Simulation summary

KDyTe2 [R-3m] | BEEF-vdW | density of states within about 0.2 eV of the Fermi energy 1.754 states/eV per atom | mean Fermi speed 0.735 10⁵ m/s | degree of spin polarisation around E_F -85.25 % | maximum local spin moment 4.580 μB